1. N occupying the oxygen site in amorphous 2:3:1 In-Ga-Zn oxide, site-averaged: HISS (remark: a learned potential made the glass; not checked against measurements, and a related check on crystals missed) charge-state transition level (+/-) under the CBM 1.45 eV, charge-state transition level (+/-) referenced to the VBM 2.14 eV
2. a-InGaZnO (In:Ga:Zn = 2:1:2), Zn atom (with a share of the trapped electrons; neighbours O at 1.97, 1.99 and 2.43 Å; nearest metal Zn at 2.42 Å; 3.52 Å from the defect) at interstitial H (charge -1; as a hydroxyl; nearest metals Zn at 2.6 Å, In at 2.7 Å, In at 2.7 Å, In at 2.8 Å and Zn at 3.0 Å): HSE06 on r2SCAN geometries (remark: such values missed their lab check; a learned potential made the glass; metals trap two of the electrons, and in HSE06 such forms are almost never as stable as charge +1; includes a lasting rearrangement of the glass; the sign means little, as η is near 1) nuclear quadrupole coupling constant C_Q of ⁶⁷Zn 32.8 MHz, η<sub>Q</sub> 0.91
3. reaction CH3C* → CH2C* + H* on Si-terminated ZrSi2(021) (axes c < a < b): RPBE//rev-vdW-DF2 forward barrier E<sub>a</sub>,fwd, referenced to the adsorbed reactant 1.03 eV
4. gaseous NbO(NEt2)3: PBE0-D3(BJ) interatomic distance between the central niobium atom and the oxygen atom of the ligand 1.705 Å, r<sub>min</sub>(Nb–N), centre to ligand 1.988 Å, longest Nb–N distance from central atom to ligand 2.001 Å, intrinsic atomic orbital charge on the central Nb 1.48 e, QTAIM charge on the central Nb 2.49 e
5. 4H-SiC, substitutional Cu on the Si site (Cu<sub>Si</sub>), 4H polytype, charge +1, spin 1, on the hexagonal site of Si, about C1 symmetry, nucleus: C with 4 Si at 1.88 to 1.89 Å, 2.98 Å from the atom with the most spin: r2SCAN on HSE06 geometries (remark: in a test radical the isotropic part was over 25% off the all-electron value) ¹³C isotropic hyperfine parameter a<sub>iso</sub> 6.72 MHz, anisotropic ¹³C HFC A<sub>aniso</sub> (A∥ = A<sub>iso</sub> + 2A_aniso) 2.46 MHz
6. two-atom system of uncharged Ne and Tc in free space, lowest-energy spin-unrestricted solution found: scalar-relativistic ωB97M-V (remark: unlike r2SCAN's) 2M_S at R = 0.2 Å 1
7. thermal ALD of RhSi on Si-terminated MnP-type RhSi(011) (axes b < a < c) from RhCp(CO)2, then SiHCl3, then H2, doses: 10 Pa for 2 s then 100 Pa for 10 s then 100 Pa for 10 s, with 5 s purges: a mean-field microkinetic model on RPBE//rev-vdW-DF2 (worse than guessing on published processes) (remark: this model missed its lab check; the model has no sink for the precursor's carbon, so any that stays limits growth; some by-products' volatility is assumed; no growth of RhSi; that may be false, as this functional puts deposition too far uphill) net Rh deposition per ALD cycle at 100 °C 0.00 atoms/nm², net Si deposition per ALD cycle at 100 °C 0.00 atoms/nm², net Rh deposition per ALD cycle at 200 °C 0.00 atoms/nm², net Si deposition per ALD cycle at 200 °C 0.00 atoms/nm², net Rh deposition per ALD cycle at 300 °C 0.00 atoms/nm², net Si deposition per ALD cycle at 300 °C 0.00 atoms/nm²
8. amorphous HfO2 with 6.7 OH per nm², reaction HfCl4 → HfCl3* + Cl* at a full inhibitor layer of acetic acid (bound by AcOH + OH* → C2H3O2* + H2O; 6.7 per nm²), 1.19 nm² cell: r2SCAN+rVV10 (remark: not checked against measurements; from a constrained structure, not a true saddle; one patch of a glass that a learned potential made; other bonds change too) apparent barrier (transition state vs. separated reactants) 2.59 eV, barrier height measured from the adsorbed state 4.16 eV, E<sub>TS</sub>(inhibited) − E<sub>TS</sub>(uninhibited), each at its best site 4.87 eV
9. diamond cubic Si in Fd-3m, interstitial Mn, charge +1, spin 2, about C3v symmetry, nucleus: Si with 4 Si at 2.35 to 2.43 Å and 1 Mn at 2.40 Å, 2.4 Å from the atom with the most spin: DD-PBE0 on HSE06 geometries (remark: the isotropic part lacks core polarization) isotropic hyperfine constant a(²⁹Si) 12.6 MHz, b(²⁹Si) (A∥ = a + 2b) 1.34 MHz
10. a-InGaZnO (In:Ga:Zn = 1:1:4), O atom (bonded to 1 Ga and 3 Zn; 3.90 Å from the defect) at an O vacancy holding one H (charge +1; as H on metal; the missing O was bonded to 4 Zn; nearest metals Zn at 2.0 Å, Zn at 2.0 Å, Zn at 2.0 Å, Zn at 3.0 Å and Zn at 3.4 Å): r²SCAN (remark: such values missed their lab check; a learned potential made the glass) electric quadrupole coupling constant C_Q of the O-17 nucleus -2.64 MHz, η<sub>Q</sub> 0.74
11. a-Al<sub>2</sub>O<sub>3</sub> with F coverage of 7.2 nm⁻², O atom (bonded to C) of intact adsorbed CO, surface coverage 0.90 nm⁻²: HSE06 ΔSCF on r2SCAN+rVV10 geometries (remark: its lab check passed, but had no case like this; one small patch, and a learned potential made the glass; the surface is metastable, as it has a lower form; less sure, as electrons probably drifted into a level that the hole pulls down) O 1s core-electron binding energy (CEBE) from the adsorbate-free substrate's vacuum level on a scale anchored to one measured line 543.07 eV, oxygen 1s core-electron binding energy shift (ΔCEBE) from the same level in the substrate 5.35 eV
12. amorphous SiO2 with 4.1 OH per nm², bis(ethylbenzene)molybdenum adsorbed, 1.45 nm² cell: transition-state theory on rev-vdW-DF2//r2SCAN+rVV10 (remark: not checked against measurements; one patch of a glass that a learned potential made; the slab has a lower form) k<sub>B</sub> T² d ln k<sub>des</sub>/dT for molecular desorption at 250 °C 0.93 eV, log10 k<sub>des</sub> (k<sub>des</sub> in s⁻¹) for desorption of the intact molecule at 150 °C 7.4, log10 k<sub>des</sub> (k<sub>des</sub> in s⁻¹) for desorption of the intact molecule at 250 °C 9.5, log10 k<sub>des</sub> (k<sub>des</sub> in s⁻¹) for desorption of the intact molecule at 350 °C 10.9, log10 k<sub>des</sub> (k<sub>des</sub> in s⁻¹) for desorption of the intact molecule at 450 °C 11.9